Calculated properties

r2SCAN meta-GGA run on rhombohedral La₂MgNi₁₆ (R3m, #160) finished: intraband plasma frequency = 2.61 eV, Fermi-surface rms average of vF = 1.78 ×10⁵ m/s, ρλ = 18.8 ×10⁻¹⁶ Ω m², ħω_p,min = 2.57 eV, largest intraband plasma frequency = 2.62 eV, resistivity–mean free path product along the best axis = 18.3 ×10⁻¹⁶ Ω m²
r2SCAN meta-GGA run on cubic MgMoRu₂ (Fm3̄m, #225) finished: intraband plasma frequency = 2.74 eV, Fermi-surface rms average of vF = 5.16 ×10⁵ m/s, ρλ = 35.6 ×10⁻¹⁶ Ω m²
r2SCAN meta-GGA run on hexagonal TiTaInC (P6̄m2, #187) finished: intraband plasma frequency = 3.10 eV, Fermi-surface rms average of vF = 3.97 ×10⁵ m/s, ρλ = 22.7 ×10⁻¹⁶ Ω m², ħω_p,min = 2.40 eV, largest intraband plasma frequency = 3.39 eV, resistivity–mean free path product along the best axis = 20.2 ×10⁻¹⁶ Ω m²
r2SCAN meta-GGA run on tetragonal CeIr₂Si (I4₁/amd, #141) finished: intraband plasma frequency = 1.54 eV, Fermi-surface rms average of vF = 1.45 ×10⁵ m/s, ρλ = 35.7 ×10⁻¹⁶ Ω m², ħω_p,min = 0.78 eV, largest intraband plasma frequency = 1.80 eV, resistivity–mean free path product along the best axis = 26.4 ×10⁻¹⁶ Ω m²